Simulation summary

Task: estimate the r2SCAN+D3(BJ) result for sodium hydrogen sulfide [P4/nmm].
Answer: volume per atom 18.2 Å3/atom

Q: What does HSE06 hybrid DFT give for Y2Cr2C3 [C2/m] (+2% biaxial strain in the (001) plane)?
A: The volume per atom is 13.5 Å3/atom.